At the r2SCAN+SOC level, neutral Ga_{Al} (site 3 of 3) in Ba2Ga3Al4Ge (P-4m2, no. 115) (supercell of 40 atoms) shows a N(E) within ~0.4 eV of EF of 0.242 states/eV per atom. According to r²SCAN, the (100) surface plane of Cr3Al4 (I4/mmm, no. 139) (6.0-Å-thick slab) (remark: doubtful) has a highest spin moment of any atom of 3.792 μB. According to r²SCAN, the (101) surface of Zr2Ge (I4/mcm) (4.2 Å film) has a surface energy γ of 1.9 J m-2. According to PET-OMat-S (machine-learned potential), the (010) surface plane of Ru2PtAl3 (Cmmm, no. 65) (12.6-Å-thick slab) has a surface energy γ of 2.2 J m-2. At the HSEsol level, the (001) surface plane of Sc2InN3 (Cmcm, no. 63) (6.8-Å-thick slab) shows an ionization potential (IP) of 4.7 eV. At the HSE level, P substituting for Ge (site 1 of 2) in GeSi3 (P-4m2) (1 in 12) (remark: doubtful) shows a substitution energy of 0.5 eV. According to PBEsol+D3(BJ), the (010) surface plane of LuBiO4 (C2/c, no. 15) (5.5-Å-thick slab) (remark: doubtful: it includes the strain energy of another functional's geometry) has a surface energy γ of 1.8 J m-2. At the r²SCAN level, Ru2Ir2CuAl3 (R-3m) shows a volume of 13 Å3/atom. At the LDA level, a sheet of Hf2TiSe6 (P-31m) (1 layer) shows an electron affinity (EA) of 5.5 eV. According to MS-PBEl, TaNb5Cd4 (Cmmm, no. 65) has a N(E) within ~0.4 eV of EF of 0.624 states/eV per atom. At the HSE06+D3 level, a two-dimensional crystal of Hf3PtSe8 (C2/m, no. 12) (1L) shows a calculated energy gap of 1.3 eV. According to r²SCAN, V2HfTa2C5 (R3m, no. 160) has a N(E) within ~0.4 eV of EF of 0.351 states/eV per atom. At the HISS level, the (100) surface plane of La3Cu (Pnma, no. 62) (3.5-Å-thick slab) shows a N(E) within ~0.2 eV of EF of 1.443 states/eV per atom. At the HSE level, Se substituting for Cl in Rb4AuI2Cl (P2/m) (1 in 4) (remark: doubtful) shows a highest spin moment of any atom of 0.859 μB. According to mBEEF, the (100) surface plane of BaMgS2 (Pmmn, no. 59) (12.5-Å-thick slab) has a calculated direct band gap of 3.291 eV. According to HSE, Ag_{Pd} (site 1 of 4) in PtPd9Zn2 (P4/mmm, no. 123) (on 1 of 36 sublattice sites) (remark: doubtful: it includes the strain energy of another functional's geometry) has a substitution energy of 0.0 eV.